First-principles data

Compound	Symmetry	Theory	Result
tetragonal TiCu2Cs2Se4	P4_2/mcm	HSE06	calculated smallest direct band-gap energy Eg,dir 2.69 eV
monoclinic Hg3Ba3Si2O8	C2/m	r2SCAN+rVV10	ρ 5.96 g/cc; ΔE vs. competing phases 134 meV per atom; cohesive energy 4.99 eV per atom